Calculated properties

trigonal HfPtS₂Se₂ (P3m1), As_Se (next to 3 Pt), site fraction 1/8 by r2SCAN+rVV10 (remark: doubtful: it includes the strain energy of another functional's geometry) => substitution energy 1.0 eV